Computed values

Within SG4, the (100) surface of Au4Ag3Sn2 intermetallic (No. 12) (8.7 Å thick layer) (remark: doubtful: the cells may differ in a second way, such as a distortion that only some of them made, so their differences needn't come from the stated change) is found to have a work function φ of 4.14 eV.
The (110) surface of IrNi5Zn4 intermetallic (No. 123) (3.7 Å thick layer) was studied in DFT-PBEsol, where its work function φ equals 4.81 eV.
The (110) surface of Pt5Cu (C2/m) (10.7 Å film) was studied in optB88-vdW, where its work function φ equals 5.49 eV.
The (10-10) surface of magnesium palladium aluminum germanide Mg3PdAl3Ge2 (No. 189) (17.5 Å thick layer) was studied in hybrid DFT (HSE06), where its work function φ equals 3.94 eV.
Within DFT-PBEsol, the (100) surface of LaTiIr2Ga intermetallic (No. 119) (6.1 Å thick layer) is found to have a work function φ of 3.83 eV.
Within DFT-PBEsol, the (100) surface of ZnAl (P4/nmm) (4.2 Å film) (remark: doubtful) is found to have a work function φ of 4.21 eV.
The (311) surface of awaruite (Ni3Fe) (5.3 Å thick layer) was studied in DFT-PBEsol, where its work function φ equals 4.65 eV.
Within AM05, the (110) surface of SrLa2 intermetallic (No. 139) (7.9 Å thick layer) is found to have a work function φ of 1.54 eV.